Simulation summary

orthorhombic MgB7 [Imma, orthorhombic], element: B; r2SCAN-L; mean shielding of ¹¹B: 97 ppm; spread of ¹¹B's shielding between its sites: 66.4 ppm